First-principles data

hybrid DFT (HSE06) gives MgHgO2 (R-3m) a theoretical lowest direct bandgap of 3.65 eV.
DFT (r2SCAN) predicts that a (100)-oriented surface of ZrRhGe (Pnma) has a surface energy γ of 2.2 J/m2.